Computed values

* α-quartz SiO₂ (No. 154), complex formed by a missing O atom and a substitutional Al impurity at the Si site, net spin 0 μB at charge +1 and 1 μB at charge 0, in a metastable form at charge 0: HISS (remark: one charge is never the lowest (negative U); from an extrapolated curve; such values missed their lab check) relaxation energy in charge state 0, from the equilibrium geometry of charge state +1 2.08 eV
* beta-Ga₂O₃ (No. 12), complex formed by a missing O atom and a substitutional Al impurity at the Ga site, on the O site with 3 Ga neighbours at a mean 1.91 Å and the Ga site with 6 O neighbours at a mean 2.00 Å, net spin 0 μB at charge +2 and 1 μB at charge +1, in a metastable form at charge +2: DFT (r2SCAN) (remark: one charge is never the lowest (negative U); the pair isn't bound at some charges; such values missed their lab check) relaxation energy in charge state +2, from the equilibrium geometry of charge state +1 1.72 eV
* AlN, complex formed by the H interstitial and a substitutional Zn impurity at the Al site, net spin 1 μB at charge -1 and 0 μB at charge -2: hybrid DFT (HSE06) (remark: one charge is never the lowest (negative U); the pair isn't bound at some charges; such values missed their lab check) relaxation energy in charge state -1, from the equilibrium geometry of charge state -2 1.23 eV, mean number of phonons emitted (Huang–Rhys factor) on relaxing in charge state -1 from the charge -2 geometry 18, ħω_eff, charge state q = -1, along the -1/-2 configuration coordinate 62 meV, relaxation energy in charge state -2, from the equilibrium geometry of charge state -1 1.54 eV, mean number of phonons emitted (Huang–Rhys factor) on relaxing in charge state -2 from the charge -1 geometry 20, ħω_eff, charge state q = -2, along the -1/-2 configuration coordinate 73 meV
* GaAs, substitutional Ir impurity at the Ga site, net spin 0 μB at charge +2 and 1 μB at charge +1: hybrid DFT (HSE06) (remark: such values missed their lab check) relaxation energy in charge state +2, from the equilibrium geometry of charge state +1 0.15 eV, mean number of phonons emitted (Huang–Rhys factor) on relaxing in charge state +2 from the charge +1 geometry 11, ħω_eff, charge state q = +2, along the +2/+1 configuration coordinate 13 meV, relaxation energy in charge state +1, from the equilibrium geometry of charge state +2 0.16 eV, mean number of phonons emitted (Huang–Rhys factor) on relaxing in charge state +1 from the charge +2 geometry 11, ħω_eff, charge state q = +1, along the +2/+1 configuration coordinate 13 meV
* hexagonal GeO₂, substitutional B impurity at the Ge site, net spin 2 μB at charge +1 and 1 μB at charge 0, in a metastable form at charge 0: HISS (remark: the same atoms are lower as another defect; such values missed their lab check) relaxation energy in charge state +1, from the equilibrium geometry of charge state 0 1.31 eV, mean number of phonons emitted (Huang–Rhys factor) on relaxing in charge state +1 from the charge 0 geometry 30, ħω_eff, charge state q = +1, along the +1/0 configuration coordinate 39 meV, relaxation energy in charge state 0, from the equilibrium geometry of charge state +1 1.80 eV, mean number of phonons emitted (Huang–Rhys factor) on relaxing in charge state 0 from the charge +1 geometry 52, ħω_eff, charge state q = 0, along the +1/0 configuration coordinate 31 meV
* diamond cubic Si (Fd-3m), Zn on Si's site next to interstitial C, net spin 1 μB at charge +1 and 0 μB at charge 0: DD-r2SCAN (remark: it has rearranged away from the named sites; the same atoms are lower as another defect; such values missed their lab check) relaxation energy in charge state +1, from the equilibrium geometry of charge state 0 0.24 eV, mean number of phonons emitted (Huang–Rhys factor) on relaxing in charge state +1 from the charge 0 geometry 21, ħω_eff, charge state q = +1, along the +1/0 configuration coordinate 11 meV, relaxation energy in charge state 0, from the equilibrium geometry of charge state +1 0.28 eV, mean number of phonons emitted (Huang–Rhys factor) on relaxing in charge state 0 from the charge +1 geometry 24, ħω_eff, charge state q = 0, along the +1/0 configuration coordinate 11 meV
* 4H-SiC (P63mc), Ge on Si's site next to a vacancy of Si, on the hexagonal site of Si and the hexagonal site of Si, net spin 2 μB at charge 0 and 3 μB at charge -1, in a metastable form at charge 0: DD-r2SCAN (remark: the same atoms are lower as another defect; may be a broken-symmetry spin state; the pair isn't bound at some charges; such values missed their lab check) relaxation energy in charge state 0, from the equilibrium geometry of charge state -1 0.24 eV, mean number of phonons emitted (Huang–Rhys factor) on relaxing in charge state 0 from the charge -1 geometry 3.5, ħω_eff, charge state q = 0, along the 0/-1 configuration coordinate 54 meV, relaxation energy in charge state -1, from the equilibrium geometry of charge state 0 0.24 eV, mean number of phonons emitted (Huang–Rhys factor) on relaxing in charge state -1 from the charge 0 geometry 3.5, ħω_eff, charge state q = -1, along the 0/-1 configuration coordinate 54 meV
* theta-Al₂O₃, missing Al atom, on the Al site with 4 O neighbours at a mean 1.77 Å, net spin 2 μB at charge -1 and 1 μB at charge -2, in a metastable form at charge -1: HISS (remark: such values missed their lab check) relaxation energy in charge state -1, from the equilibrium geometry of charge state -2 1.59 eV, mean number of phonons emitted (Huang–Rhys factor) on relaxing in charge state -1 from the charge -2 geometry 23, ħω_eff, charge state q = -1, along the -1/-2 configuration coordinate 63 meV, relaxation energy in charge state -2, from the equilibrium geometry of charge state -1 1.70 eV, mean number of phonons emitted (Huang–Rhys factor) on relaxing in charge state -2 from the charge -1 geometry 23, ħω_eff, charge state q = -2, along the -1/-2 configuration coordinate 68 meV